DFT results

With DFT (PBE), we obtain for Sc2GaAl3N6 [C2/m] (remark: doubtful: it includes the strain energy of another functional's geometry) an energy relative to the composition-weighted average of ScAlN₂ and GaAlN₂ in their R3̄m forms of 1.962 meV/atom.